Simulation summary

Compound  Space group  Functional  Result
InNb6S8  P-3  DFT (r2SCAN)  worst-axis resistivity scaling figure of merit ρ_0 × λ 673 ×10⁻¹⁶ Ω m²
Y3PtGa3Sn2  P-62m  DFT (r2SCAN)  atomic volume 22 Å^3/atom